PBE+D3 run on α-Ga2O3 (R-3c), (10-11) surface, 6.3 Å film finished: calculated band gap = 2.37 eV [measured: bulk Ga2O3 (α, corundum, R-3c): band gap 5.1 eV]
HSE06@PBE run on GeSi2N4 (#6) finished: calculated maximum bandgap in the neighbourhood of the Fermi energy = 5.010 eV, calculated HOMO-LUMO energy gap ΔE_HL = 5.010 eV
WC run on (11-20)-oriented hexagonal La2O2S surface, 6.0 Å slab finished: IP = 3.71 eV
LDA run on (10-10)-oriented ordered Zr0.5Ti0.5N surface (#166), 3.6 Å slab (remark: doubtful: it includes the strain energy of another functional's geometry) finished: γ_surf = 3.19 J m⁻²
PBEsol run on 1T-HfSe2, 2D sheet, 2-layer slab finished: orientationally averaged effective hole mass (harmonic average) = 0.173 m₀
PBE run on (0001)-oriented Pd3Zn surface (#194), 4.5 Å slab finished: density of states within about 0.2 eV of the Fermi energy = 1.015 states/eV per atom
LDA run on InAlSb2 (P3m1), (11-20) surface, 6.8 Å film (remark: doubtful: it includes the strain energy of another functional's geometry) finished: γ_surf = 0.55 J m⁻²
PBE run on (010)-oriented ordered Zr0.5Ti0.5Si surface (#26), 5.1 Å slab finished: work function = 3.91 eV
LDA run on (110)-oriented HfTaC2 surface (#123), 4.5 Å slab finished: work function = 3.47 eV
PBEsol run on NbW3 (#123) finished: bulk elastic modulus = 288 GPa
PBE run on Rh6PbGe (#187), neutral rhodium monovacancy (site 1 of 2), supercell size: 24 atoms, reference: pure elements finished: defect formation enthalpy ΔH_f = 0.83 eV
SevenNet-l3i5 (machine-learned potential) run on MgScAlO4 (#160) finished: V/N = 11.1 Å3/atom